## (103) tetragonal KAgAl3 surface [I4mm]
r²SCAN results
surface energy: 0.7 J/m²

## (210) orthorhombic PaCoSi surface [Pnma], no spin
r²SCAN results
surface energy: 1.6 J/m²

## (001) triclinic Al3VO6 surface [P-1]
r²SCAN+U results
surface energy: 1.7 J/m²

## (100) orthorhombic Sc2HfSiO4(AsO4)2 surface [Imma]
r²SCAN results
surface energy: 0.8 J/m²

## Ba2InN [Cmcm], (001) surface
r²SCAN+rVV10 results
surface energy: 0.5 J/m²

## (01-13) trigonal Ti9O2N4 surface [P-3c1]
r²SCAN results
surface energy: 2.3 J/m²

## (100) tetragonal Re3TcGa2Al2Si4 surface [P4mm]
r²SCAN results
remark: may be polar
surface energy: 2.2 J/m²

## (100) orthorhombic CuAl2PN4 surface [Pnma]
r²SCAN results
surface energy: 1.9 J/m²